DFT results

Crystal  Space group  Case  Functional  Remark  Result
wurtzite GaN  P63mc  F on N's site next to a vacancy of Ga, in its lowest form at each charge  DFT (r2SCAN)  not checked against measurements  defect relaxation volume for q = 0 4.0 Å3; dE_f/dε for biaxial strain in the (001) plane, tension positive, q = 0 -73 meV/%; strain derivative of the defect formation energy for uniaxial stress along [100] (tensile strain positive), charge state 0, minimum over defect orientations -38 meV/%; strain sensitivity of the defect formation energy under [100] uniaxial tensile stress, signed maximum over orientations (q = 0) -3 meV/%
monoclinic Ga₂O₃  -  Ca_{Ga}–Fe_{Ga} pair, in its lowest form at each charge  DFT (r2SCAN)  not checked against measurements  defect relaxation volume for q = 0 11.2 Å3
m-HfO₂  -  Mg_{Hf}–Nb_{Hf} pair, in its lowest form at each charge  hybrid DFT (HSE06)  not checked against measurements  relaxation volume in charge state -1 with the Fermi level at the valence band maximum -3.7 Å3; Ω_rel for q = -1 with EF at the conduction-band minimum -3.7 Å3; linear strain dependence of the formation energy under in-plane biaxial tension on (001), defect charge -1, Fermi level pinned at the valence band edge 44 meV/%; dE_f/dε (uniaxial stress ∥ [100], tensile ε > 0, q = -1, EF = E_VBM) -18 meV/%
alpha-quartz GeO₂  No. 152  Ptᵢ, in the lowest form on its migration path  hybrid DFT (HSE06)  a rival form or path lies close; not checked against measurements  relaxation volume in charge state +2 with the Fermi level at the valence band maximum 3.5 Å3; Ω_rel for q = +2 with EF at the conduction-band minimum 21.5 Å3
fluorite CaF₂  -  O_{F}–V_{F} pair, in its lowest form at each charge  DFT (r2SCAN)  not checked against measurements  relaxation volume in charge state +1 with the Fermi level at the valence band maximum 2.8 Å3; Ω_rel for q = +1 with EF at the conduction-band minimum 13.6 Å3
4H-SiC  No. 186  N_{C}–Ti_{Si} pair, in its lowest form at each charge  DD-r2SCAN  not checked against measurements  defect relaxation volume for q = 0 4.1 Å3; dE_f/dε for biaxial strain in the (001) plane, tension positive, q = 0 -182 meV/%; strain derivative of the defect formation energy for uniaxial stress along [100] (tensile strain positive), charge state 0, minimum over defect orientations -80 meV/%; strain sensitivity of the defect formation energy under [100] uniaxial tensile stress, signed maximum over orientations (q = 0) -57 meV/%
diamond-cubic Ge  No. 227  Sb_{Ge}–Hᵢ pair, in its lowest form at each charge  DFT (r2SCAN)  -  defect relaxation volume for q = 0 15.8 Å3; dE_f/dε for biaxial strain in the (001) plane, tension positive, q = 0 -92 meV/%; strain derivative of the defect formation energy for uniaxial stress along [110] (tensile strain positive), charge state 0, minimum over defect orientations -56 meV/%; strain sensitivity of the defect formation energy under [110] uniaxial tensile stress, signed maximum over orientations (q = 0) -35 meV/%
AuAl  P21/m  N at a vacancy of Au near Au on Al's site, replacing one 2e Al atom whose nearest neighbor is Au at 2.59 Å, cell with β = 92°  DFT (r2SCAN)  may depend on the cell's size; probably only metastable against splitting into two defects  point-defect relaxation volume from a 240-site supercell calculation -1.1 Å3; nearest defect atom–Al distance 1.85 Å; Bader charge of the N defect atom -2.18 e
wurtzite ZnO  No. 186  Na_{Zn}–Na_{Zn} pair, in its lowest form at each charge  DD-r2SCAN  the pair may not be bound; not checked against measurements  relaxation volume in charge state -2 with the Fermi level at the valence band maximum 9.6 Å3; Ω_rel for q = -2 with EF at the conduction-band minimum 4.7 Å3; linear strain dependence of the formation energy under in-plane biaxial tension on (001), defect charge -2, Fermi level pinned at the valence band edge -119 meV/%; strain derivative of the defect formation energy for uniaxial stress along [100] (tensile strain positive), charge state -2, EF at the VBM, minimum over defect orientations -34 meV/%; max. dE_f/dε over orientations (uniaxial stress ∥ [100], tensile ε > 0, q = -2, EF = E_VBM) -32 meV/%
theta-Al₂O₃  -  Hf_{Al}–Mg_{Al} pair, in its lowest form at each charge  hybrid DFT (HSE06)  not checked against measurements  defect relaxation volume for q = 0 15.9 Å3; dE_f/dε for biaxial strain in the (001) plane, tension positive, q = 0 -306 meV/%; dE_f/dε (uniaxial stress ∥ [100], tensile ε > 0, q = 0) -75 meV/%
wurtzite AlN  -  Ca_{Al}–S_{N} pair, in its lowest form at each charge  DD-r2SCAN  the pair may not be bound; not checked against measurements  relaxation volume in charge state +2 with the Fermi level at the valence band maximum 24.3 Å3; Ω_rel for q = +2 with EF at the conduction-band minimum 38.3 Å3; linear strain dependence of the formation energy under in-plane biaxial tension on (001), defect charge +2, Fermi level pinned at the valence band edge -361 meV/%; strain derivative of the defect formation energy for uniaxial stress along [100] (tensile strain positive), charge state +2, EF at the VBM, minimum over defect orientations -129 meV/%; max. dE_f/dε over orientations (uniaxial stress ∥ [100], tensile ε > 0, q = +2, EF = E_VBM) -128 meV/%
rhombohedral LaAlO3  -  Bi substituting for Al, in its lowest form at each charge  hybrid DFT (HSE06)  rough, as the host's stress is far from linear; not checked against measurements  defect relaxation volume for q = 0 31.1 Å3; dE_f/dε for biaxial strain in the (001) plane, tension positive, q = 0 -764 meV/%; dE_f/dε (uniaxial stress ∥ [100], tensile ε > 0, q = 0) -168 meV/%
zinc-blende GaP  No. 216  Nb_{Ga}, in its lowest form at each charge  DFT (r2SCAN)  the spin is unsure; not checked against measurements  relaxation volume in charge state -1 with the Fermi level at the valence band maximum 6.3 Å3; Ω_rel for q = -1 with EF at the conduction-band minimum 9.3 Å3; (dE_f/dε_∥)_min over orientations, (001) biaxial strain, tension positive, q = -1, EF = E_VBM -56 meV/%; biaxial strain coefficient of the defect formation energy ((001) plane, tensile positive), highest value over all orientations, charge state -1, Fermi energy at the valence-band edge -6 meV/%; strain derivative of the defect formation energy for uniaxial stress along [110] (tensile strain positive), charge state -1, EF at the VBM, minimum over defect orientations -27 meV/%; max. dE_f/dε over orientations (uniaxial stress ∥ [110], tensile ε > 0, q = -1, EF = E_VBM) -3 meV/%
cubic BAs  F-43m  Be on B's site next to C on As's site, in its lowest form at each charge  DFT (r2SCAN)  the pair may not be bound; not checked against measurements  relaxation volume in charge state -2 with the Fermi level at the valence band maximum -10.7 Å3; Ω_rel for q = -2 with EF at the conduction-band minimum -8.5 Å3; linear strain dependence of the formation energy under in-plane biaxial tension on (001), defect charge -2, Fermi level pinned at the valence band edge 145 meV/%; strain derivative of the defect formation energy for uniaxial stress along [110] (tensile strain positive), charge state -2, EF at the VBM, minimum over defect orientations 60 meV/%; max. dE_f/dε over orientations (uniaxial stress ∥ [110], tensile ε > 0, q = -2, EF = E_VBM) 82 meV/%
α-quartz SiO₂  No. 154  B_{Si}–N_{O} pair, in its lowest form at each charge  DD-r2SCAN  the spin is unsure; not checked against measurements  defect relaxation volume for q = 0 -6.8 Å3
cubic Y2O3  Ia-3  Ca on Y's site, in its lowest form at each charge  DD-r2SCAN  not checked against measurements  relaxation volume in charge state -1 with the Fermi level at the valence band maximum 3.0 Å3; Ω_rel for q = -1 with EF at the conduction-band minimum -1.7 Å3; linear strain dependence of the formation energy under in-plane biaxial tension on (001), defect charge -1, Fermi level pinned at the valence band edge -29 meV/%; strain derivative of the defect formation energy for uniaxial stress along [110] (tensile strain positive), charge state -1, EF at the VBM, minimum over defect orientations -17 meV/%; max. dE_f/dε over orientations (uniaxial stress ∥ [110], tensile ε > 0, q = -1, EF = E_VBM) -7 meV/%
baddeleyite (ZrO₂)  -  C_{O}–Y_{Zr} pair, in its lowest form at each charge  DD-r2SCAN  not checked against measurements  defect relaxation volume for q = 0 10.1 Å3
c-In₂O₃  -  N_{O}–W_{In} pair, in its lowest form at each charge  hybrid DFT (HSE06)  not checked against measurements  relaxation volume in charge state +2 with the Fermi level at the valence band maximum -1.5 Å3; Ω_rel for q = +2 with EF at the conduction-band minimum 10.4 Å3; (dE_f/dε_∥)_min over orientations, (001) biaxial strain, tension positive, q = +2, EF = E_VBM 3 meV/%; biaxial strain coefficient of the defect formation energy ((001) plane, tensile positive), highest value over all orientations, charge state +2, Fermi energy at the valence-band edge 26 meV/%; strain derivative of the defect formation energy for uniaxial stress along [110] (tensile strain positive), charge state +2, EF at the VBM, minimum over defect orientations -17 meV/%; max. dE_f/dε over orientations (uniaxial stress ∥ [110], tensile ε > 0, q = +2, EF = E_VBM) 19 meV/%
A-type La₂O₃  -  N_{O}–Zr_{La} pair, in its lowest form at each charge  DFT (r2SCAN)  not checked against measurements  defect relaxation volume for q = 0 -3.8 Å3; dE_f/dε for biaxial strain in the (001) plane, tension positive, q = 0 77 meV/%; dE_f/dε (uniaxial stress ∥ [100], tensile ε > 0, q = 0) 15 meV/%
HfZrO4  Pc  N on O's site next to Y on Hf's site, an ordered alloy, in its lowest form at each charge  hybrid DFT (HSE06)  not checked against measurements  relaxation volume in charge state +2 with the Fermi level at the valence band maximum 12.0 Å3; Ω_rel for q = +2 with EF at the conduction-band minimum 15.5 Å3; linear strain dependence of the formation energy under in-plane biaxial tension on (001), defect charge +2, Fermi level pinned at the valence band edge -259 meV/%; dE_f/dε (uniaxial stress ∥ [100], tensile ε > 0, q = +2, EF = E_VBM) -59 meV/%
zinc-blende ZnS  No. 216  Li_{Zn}–V_{Zn} pair, in the lowest form on its migration path  hybrid DFT (HSE06)  the pair may not be bound; not checked against measurements  relaxation volume in charge state -3 with the Fermi level at the valence band maximum -4.9 Å3; Ω_rel for q = -3 with EF at the conduction-band minimum -35.2 Å3
zinc-blende InP  F-43m  Pd on In's site, in its lowest form at each charge  DFT (r2SCAN)  the spin is unsure  relaxation volume in charge state -1 with the Fermi level at the valence band maximum -12.9 Å3; Ω_rel for q = -1 with EF at the conduction-band minimum -26.6 Å3; (dE_f/dε_∥)_min over orientations, (001) biaxial strain, tension positive, q = -1, EF = E_VBM 14 meV/%; biaxial strain coefficient of the defect formation energy ((001) plane, tensile positive), highest value over all orientations, charge state -1, Fermi energy at the valence-band edge 68 meV/%; strain derivative of the defect formation energy for uniaxial stress along [110] (tensile strain positive), charge state -1, EF at the VBM, minimum over defect orientations -26 meV/%; max. dE_f/dε over orientations (uniaxial stress ∥ [110], tensile ε > 0, q = -1, EF = E_VBM) 40 meV/%
body-centered cubic Ta  -  Hf_{Ta}  RPBE  the same calculation in PBEsol missed its lab check  trace of the relaxation volume tensor 3.7 Å3; slope of the defect formation energy versus biaxial strain in the (110) plane (tensile positive) -42 meV/%; strain derivative of the defect formation energy under uniaxial tension along [100] -10 meV/%
c-Si  -  B_{Si}–Pt_{Si} pair, in its lowest form at each charge  DFT (r2SCAN)  -  relaxation volume in charge state -1 with the Fermi level at the valence band maximum -21.5 Å3; Ω_rel for q = -1 with EF at the conduction-band minimum -18.7 Å3; linear strain dependence of the formation energy under in-plane biaxial tension on (001), defect charge -1, Fermi level pinned at the valence band edge 165 meV/%; strain derivative of the defect formation energy for uniaxial stress along [110] (tensile strain positive), charge state -1, EF at the VBM, minimum over defect orientations 27 meV/%; max. dE_f/dε over orientations (uniaxial stress ∥ [110], tensile ε > 0, q = -1, EF = E_VBM) 127 meV/%
Cu2O  Pn-3m  Cl on O's site next to Cl on O's site, in its lowest form at each charge  hybrid DFT (HSE06)  not checked against measurements  defect relaxation volume for q = 0 -2.1 Å3; minimum dE_f/dε over defect orientations for biaxial tensile strain in the (001) plane, charge state 0 -8 meV/%; largest (most positive or least negative) strain derivative of the formation energy among defect orientations, (001) biaxial tension, q = 0 24 meV/%; strain derivative of the defect formation energy for uniaxial stress along [110] (tensile strain positive), charge state 0, minimum over defect orientations -41 meV/%; strain sensitivity of the defect formation energy under [110] uniaxial tensile stress, signed maximum over orientations (q = 0) 57 meV/%
hafnon (HfSiO₄)  -  Ti_{Hf}–V_{Hf} pair, in its lowest form at each charge  DD-r2SCAN  not checked against measurements  defect relaxation volume for q = 0 -4.5 Å3; dE_f/dε for biaxial strain in the (001) plane, tension positive, q = 0 149 meV/%; strain derivative of the defect formation energy for uniaxial stress along [100] (tensile strain positive), charge state 0, minimum over defect orientations 69 meV/%; strain sensitivity of the defect formation energy under [100] uniaxial tensile stress, signed maximum over orientations (q = 0) 73 meV/%
Mo₂C  No. 60  interstitial boron (Bᵢ) diffusion, at the highest saddle for diffusion within the (010) plane, B next to 1 C, host C displaced off the lattice sites  DFT (r2SCAN)  rough, from a coarse k-mesh  trace of the relaxation volume tensor 9.6 Å3
Ti2N  P42/mnm  S migration by the interstitial mechanism, at rest S takes a site of N and pushes that atom out, at the highest saddle for diffusion along [001], S next to 8 Ti and 4 N  DFT (r2SCAN)  rough, from a coarse k-mesh  trace of the relaxation volume tensor 10.9 Å3
VSi₂  No. 180  interstitial nitrogen (Nᵢ) diffusion, at the highest saddle for diffusion within the (001) plane, N next to 3 Si and 2 V  DFT (r2SCAN)  rough, from a coarse k-mesh  trace of the relaxation volume tensor 10.4 Å3